First-principles data

When Ge2N4Si [Cc] is calculated with DFT-PBEsol, the minimum first-shell distance around Ge is 1.823 Å and the longest center-to-vertex distance in the Ge coordination polyhedron is 1.876 Å.

When Ge3Si3N8 [Pm] is calculated with DFT-r2SCAN, the minimum first-shell distance around Ge is 1.797 Å and the longest center-to-vertex distance in the Ge coordination polyhedron is 1.850 Å.

We ran DFT-PBE on Ge2MnMo [P2_1] and found that its minimum first-shell distance around Ge is 2.484 Å and its longest center-to-vertex distance in the Ge coordination polyhedron is 3.138 Å.

We ran DFT-PBEsol on Sn2CGe [Pm] and found that its minimum first-shell distance around Ge is 2.071 Å and its longest center-to-vertex distance in the Ge coordination polyhedron is 2.179 Å.